First-principles data

| formula | system | method | magnetic moment summed over the atomic spheres of the GeH at 118.23 fs [Bohr magnetons] | magnetic moment summed over the atomic spheres of the GeH at 149.83 fs [Bohr magnetons] | magnetic moment summed over the atomic spheres of the GeH at 194.9 fs [Bohr magnetons] |
|---|---|---|---|---|---|
| H/Si0.5Ge0.5(100)-(2×1) at a coverage of 1 H per dimer atom | recoil ejection of GeH from the surface, kick along the outward normal to the group GeH as a whole, which has 2 Ge-Ge and 1 Ge-Si bonds to the surface and whose Ge lies 1.45 Å below the highest atom, 1.22 nm² cell at 0 K, one trajectory after a recoil of 8.735 eV | r2SCAN molecular dynamics | 0.09 | 0.21 | 0.34 |